Calculated properties

- Ru2MnSb (P4/mmm): PET-OMat-S (machine-learned potential) K0 192 GPa
- NbSeSH (P3m1), 3 + 3 superlattice: rVV10 K0 56 GPa
- MoNbAs2 (C2), 3 + 3 superlattice: GGA-PBEsol K0 190 GPa
- ScCsTe2 (R-3m): PET-OMat-S+D3(BJ) (machine-learned potential) K0 32 GPa